We ran LAK on KAg$_3$ZrSe$_3$S (R3m) and found that its excess enthalpy over a mechanical mixture of P-43m KAg$_3$ZrSe$_4$ and P-43m KAg$_3$ZrS$_4$ is -3.633 meV/atom.